Compound	Case	Theory	Remark	Result
a-InGaZnO (In:Ga:Zn = 1:1:4)	Zn atom (bonded to 4 O; 3.37 Å from the defect) at interstitial H (charge -1; as H on metal; nearest metals Zn at 1.7 Å, Zn at 1.7 Å, In at 2.8 Å, Ga at 3.0 Å and Zn at 3.4 Å)	HSE06 on r2SCAN geometries	such values missed their lab check; a learned potential made the glass; usually not the lowest form at this charge; the sign means little, as η is near 1	quadrupole coupling C_Q of ⁶⁷Zn 14.9 MHz
a-InGaZnO (In:Ga:Zn = 2:2:1)	Zn atom (bonded to 4 O; 3.74 Å from the defect) at interstitial H (charge -1; as a hydroxyl; nearest metals Zn at 2.5 Å, Ga at 2.5 Å, In at 2.8 Å, Zn at 2.8 Å and In at 3.0 Å)	r²SCAN	such values missed their lab check; a learned potential made the glass; metals trap two of the electrons, and in HSE06 such forms are almost never as stable as charge +1	quadrupole coupling C_Q of ⁶⁷Zn -16.4 MHz; field-gradient asymmetry η 0.72